Computed values

Within DFT-PBEsol, Na3Y3Se5S (Cm) (remark: doubtful) is found to have an electron effective mass of 0.49 m_e.

Hf₂N₂S (P3̄m1) was studied in DFT-PBE, where its a-axis length equals 3.588 Å and its cell length c equals 6.426 Å.

a NaTlGeF₆(110) slab (F4̄3m) (11.7 Å thick layer) was studied in DFT (LDA), where its conduction band minimum below the vacuum level equals 2.78 eV.

Within DFT (LDA), ordered Sn₀.₅Ge₀.₅ (P3̄m1) is found to have a density of states N(E) averaged over approximately EF ± 0.4 eV of 0.091 states/eV per atom.

Within DFT (LDA), neutral lithium on the niobium site (Li_Nb) in ordered LiTa₀.₅Nb₀.₅O₃ (R3) (40-atom cell, chemical potentials of the pure elements) is found to have a formation energy of 13.57 eV.

Within DFT-PBEsol, an isolated sheet of HfSSe is found to have an ionization potential of 5.70 eV.

The (100) facet of anhydrite (CaSO₄) (Cmcm) (7.0 Å thick layer) was studied in DFT-PBEsol, where its ionization potential equals 7.51 eV.

Within PW91, selenium at the phosphorus position (Se_P) (next to 1 Al and 3 In) in InAl₂P₂As (P3m1) (1 in every 8 substituted) (remark: doubtful) is found to have a net spin magnetic moment per cell of 0.414 μ_B and a highest spin magnetic moment among all atomic sites of 0.011 μ_B.

Within DFT-PBE, an ordered W₀.₆Mo₀.₄(100) slab (C2/m) (13.0 Å thick layer) is found to have a density of states N(E) averaged over approximately EF ± 0.2 eV of 0.764 states/eV per atom.

an ordered In₀.₅Ga₀.₅P(112̄0) slab (P3m1) (6.1 Å thick layer) was studied in HSE06@PBE, where its ionization potential equals 5.95 eV.

Within revPBE, the (11-20) surface of θ-TaN (P-6m2) (8.8 Å film) is found to have a computed Eg of 0.00 eV. Experiment gives bulk TaN (ε, hexagonal B35) a band gap of 0 eV (a metal, no gap).

YScInN₃ (I4mm) was studied in DFT-r2SCAN, where its a-axis length equals 3.329 Å, its cell length c equals 14.05 Å, its density equals 6.199 g/cc, its mean NN distance equals 2.268 Å and its minimum nearest-neighbour distance equals 2.248 Å.

Within DFT-PBEsol, Sr2PtAgAs2 (P-6m2) is found to have an a-axis length of 4.341 Å and a cell length c of 8.732 Å.

a Hf₄AuCu(100) slab (C2/m) (17.2 Å thick layer) was studied in DFT-PBE, where its work function φ equals 3.92 eV.

Within DFT-PBE, In2Ga5As7 (P1) is found to have an a-axis length of 4.160 Å, a lattice parameter b of 9.305 Å and a cell length c of 10.19 Å.

Gallium at the aluminum position (Ga_Al) (site 2 of 2) in Zn₃Al₂SnO₈ (Cm) (1 in every 4 substituted) was studied in DFT-r2SCAN, where its substitutional energy equals 2.94 eV.

A neutral antimony monovacancy (V_Sb) (site 2 of 7) in Zr₄GeSb₇ (Pm) (24-atom cell, chemical potentials of the pure elements) was studied in DFT (LDA) (remark: doubtful: it includes the strain energy of another functional's geometry), where its formation energy equals 2.78 eV.

Within PBE+D3(BJ), a sheet of ZrTe2 (P-3m1) (1 layer) is found to have a cleavage energy Ecl of 0.56 J/m^2.

Within DFT (LDA), an isolated sheet of ordered Sb₂S₀.₅Se₀.₅Te₂ is found to have a computed width of the largest electronic gap close to EF of 0.824 eV and a computed ε(lowest unoccupied) − ε(highest occupied) of 0.824 eV.

Within PBE+D3(BJ), ordered InSe₀.₅S₀.₅ (P3m1) is found to have a compression modulus of 28 GPa.

Within DFT-PBE, a CsBrF₆(112̄0) slab (R3̄) (11.9 Å thick layer) (remark: doubtful: it includes the strain energy of another functional's geometry) is found to have a surface energy σ of 0.05 J/m^2.

Within DFT-PBEsol, a ZnTe(110) slab (4.3 Å thick layer) is found to have a mean NN distance of 2.552 Å, a slab thickness between the outermost nuclei of 2.612 Å and a minimum nearest-neighbour distance of 2.552 Å.

Within DFT-r2SCAN, InGaZnO4 (R3m) is found to have an a-axis length of 3.311 Å and a cell length c of 25.76 Å.

Within SevenNet-0 (machine-learned potential), LuAlO₃ (R3c) is found to have a volume of 10.3 Å³/atom.